Simulation summary

Calculations on In2PAs (P-4m2, no. 115) with DFT-PBE yield a calculated energy gap between occupied and unoccupied states of 0.141 eV.
With PBE0, we obtain for S substituting for I (next to 2 Cd) in CdHgI4 (P-4m2) (1 in 16) a calculated energy gap between occupied and unoccupied states of 1.491 eV, a net spin magnetisation per cell of 1 Bohr magnetons and a maximum local spin moment of 0.496 Bohr magnetons.
With DFT (r2SCAN), we obtain for ZrPtSi (Pnma, no. 62) a calculated energy gap between occupied and unoccupied states of 0.000 eV.
With DFT-PBE, we obtain for the neutral Al vacancy (next to 1 As and 3 Sb) in Al2AsSb (R3m, no. 160) (28-atom cell) a calculated energy gap between occupied and unoccupied states of 0.000 eV.